DFT results

r2SCAN ΔSCF on r2SCAN+rVV10 geometries gives a C atom (in CH3N; bonded to 3 H and N) of the adsorbed product of the step NMe2* → NMe* + CH3* (earlier: NMe2 is adsorbed alone) on clean Co(0001) (adsorbed at an areal density of 1.19/nm²) (remark: not checked against measurements; the product may have lower forms) a core-level C 1s binding-energy shift (relative to C bonded to 3 H and N in gaseous HNMe2, after adding the adsorbate-free surface's work function) of -1.30 eV, an initial-state part of the C 1s shift (relative to C bonded to 3 H and N in gaseous HNMe2, after adding the adsorbate-free surface's work function) of 1.28 eV and a final-state (screening) part of the C 1s shift (relative to C bonded to 3 H and N in gaseous HNMe2, after adding the adsorbate-free surface's work function) of -2.58 eV. r2SCAN ΔSCF on r2SCAN+rVV10 geometries gives a C atom (in C6H17HfN2O; bonded to 2 H, N and C; one of 2 alike) of the adsorbed product of the step O-Hf(NEtMe)3* + H2O → O-Hf(NEtMe)2(OH)* + HNEtMe (earlier: Hf(NEtMe)4 binds at O-H and loses NEtMe as HNEtMe) on ZrO₂(-111) (monoclinic, hydroxylated, bridging OH at 4.5 nm⁻²) (adsorbed at an areal density of 0.75/nm²) (remark: not checked against measurements; the product may have lower forms) a ΔBE(C 1s) vs. gas-phase TEMAHf (reference C bonded to 2 H, N and C) of -0.50 eV, an initial-state part of the C 1s binding-energy shift relative to C bonded to 2 H, N and C in gaseous Hf(NEtMe)4 of 0.24 eV and a final-state (screening) contribution to the C 1s core-level shift relative to C bonded to 2 H, N and C in gaseous Hf(NEtMe)4 of -0.74 eV. PBEsol ΔSCF on r2SCAN+rVV10 geometries predicts that a C atom (bonded to H, C and N; 1.2 Å above the adsorbate-free surface's top heavy atom) of intact adsorbed imidazole on hydroxylated anatase TiO2(001), with 4.7 terminal OH per nm² (coverage 0.78 per nm²) (remark: not checked against measurements; the real surface's full reconstruction is left out) has a core-level C 1s binding-energy shift (relative to C bonded to H, C and N in gaseous imidazole, 1.37 and 1.37 Å from its heavy neighbours) of 0.21 eV. RPBE ΔSCF on r2SCAN+rVV10 geometries gives a C atom (bonded to H and 2 C, and to 2 Ru of the surface) of intact adsorbed Mo(C6H6)2 on clean Ru(0001) (adsorbed at an areal density of 0.99/nm²) (remark: not checked against measurements; partly dissociated, with a bond stretched by over 18%; at best metastable, as a reacted form is lower) a core-level C 1s binding-energy shift (relative to C bonded to H, 2 C and Mo in gaseous Mo(C6H6)2, after adding the adsorbate-free surface's work function) of -0.35 eV. HSE06 ΔSCF on r2SCAN+rVV10 geometries gives a C atom (bonded to 2 C and F; one of 2 alike) of intact adsorbed hexafluorobutadiene on bare Ge(100), with buckled dimers (p(2×2)) (coverage 0.78 per nm²) (remark: not checked against measurements; less sure, as electrons probably drifted into a level that the hole pulls down) a C 1s BE shift referenced to C bonded to 2 C and F in gas-phase C₄F₆ of -2.63 eV. PBEsol ΔSCF on r2SCAN+rVV10 geometries predicts that a C atom (in C8H25HfN4; bonded to 3 H and N; C-N 1.45 Å; one of 6 alike) of reacted Hf(NMe2)4 (turned into C8H25HfN4 (with H from the slab, on Hf and O)) on HfO₂(001) (monoclinic, hydroxylated, bridging OH at 7.6 nm⁻²) (adsorbed at an areal density of 0.95/nm²) (remark: not checked against measurements; other products may be lower) has a core-level C 1s binding-energy shift relative to C bonded to 3 H and N in gaseous Hf(NMe2)4, a mean over 8 such atoms of 0.08 eV. r2SCAN ΔSCF on HSE06 geometries gives a C atom (bonded to 1 H at 1.09 Å and 3 Si at 1.86 to 1.87 Å; bonded to the added H; 3.9 Å into the 4H-SiC from the interface at the Si face (0001) of 4H-SiC) at a Si vacancy with added 3 H (charge -1; 3.4 Å into the 4H-SiC from the interface at the Si face (0001) of 4H-SiC) in a stack of 4H-SiC with SiO₂ films on its polar faces (remark: atoms' shifts narrowly missed their lab check; one small model of the interface) a C 1s CLS vs. the mean BE inside defect-free 4H-SiC of -0.45 eV. r2SCAN ΔSCF on r2SCAN+rVV10 geometries gives a C atom (in a molecule with no bond to the surface; bonded to H, 2 C and Ru; C-C 1.41 to 1.42 Å, C-Ru 2.22 Å; one of 6 alike) of intact adsorbed (benzene)(1,3-cyclohexadiene)ruthenium on α-cristobalite SiO₂(101) with 4.9 Q³ silanols/nm² (adsorbed at an areal density of 0.61/nm²) (remark: not checked against measurements) a core-level C 1s binding-energy shift (relative to C bonded to H, 2 C and Ru in gaseous Ru(C6H6)(chd), a mean over 6 such atoms) of 0.06 eV, an initial-state part of the C 1s shift (relative to C bonded to H, 2 C and Ru in gaseous Ru(C6H6)(chd), a mean over 6 such atoms) of 0.56 eV and a final-state (screening) part of the C 1s shift (relative to C bonded to H, 2 C and Ru in gaseous Ru(C6H6)(chd), a mean over 6 such atoms) of -0.50 eV. r2SCAN ΔSCF on r2SCAN+rVV10 geometries gives a C atom (in a molecule with no bond to the surface; bonded to 3 H and C; one of 3 alike) of intact adsorbed dicobalt hexacarbonyl tert-butylacetylene on Si₃N₄(0001) (β phase, NH₂: 6.0 nm⁻², NH: 6.0 nm⁻²) (adsorbed at an areal density of 0.67/nm²) (remark: not checked against measurements) a core-level C 1s binding-energy shift (relative to C bonded to 3 H and C in gaseous CCTBA) of -0.94 eV, an initial-state part of the C 1s shift (relative to C bonded to 3 H and C in gaseous CCTBA) of -0.20 eV and a final-state (screening) part of the C 1s shift (relative to C bonded to 3 H and C in gaseous CCTBA) of -0.74 eV. PBEsol ΔSCF on r2SCAN+rVV10 geometries predicts that a C atom (in C5H14NOSn; bonded to 3 H and C; one of 2 alike) of the adsorbed product of the step O-Sn(iPr)(NMe2)2* + H2O → O-Sn(iPr)(NMe2)(OH)* + HNMe2 (earlier: Sn(iPr)(NMe2)3 binds at O-H and loses NMe2 as HNMe2) on hydroxylated wurtzite ZnO(0001), with 5.6 bridging OH per nm² (coverage 0.92 per nm²) (remark: not checked against measurements; the slab has an unscreened polarization field; the product may have lower forms) has a core-level C 1s binding-energy shift (relative to C bonded to 3 H and C in gaseous Sn(iPr)(NMe2)3) of -2.15 eV. HSE06 ΔSCF on r2SCAN+rVV10 geometries predicts that a C atom (bonded to H and 2 C; one of 3 alike) of intact adsorbed In(acac)3 on hydroxylated α-Al2O3(0001), with 15.3 bridging OH per nm² (coverage 0.73 per nm²) (remark: not checked against measurements) has a core-level C 1s binding-energy shift (relative to C bonded to H and 2 C in gaseous In(acac)3) of -0.77 eV. HSE06 ΔSCF on r2SCAN+rVV10 geometries gives a C atom (in C2H5; bonded to 2 H and C, and to Si of the surface) of reacted AlEt3 (split into C4H11AlO (with OH from the slab, with no bond to the surface) and C2H5 (on Si)) on Si0.5Ge0.5(100), with OH on each dimer's Si and H on its Ge, on alternate sides of the row (coverage 0.82 per nm²) (remark: not checked against measurements; one random arrangement of the alloy; other products may be lower) a C 1s BE shift from C bound to 2 H, C and Al in gas-phase TEAl of -0.57 eV.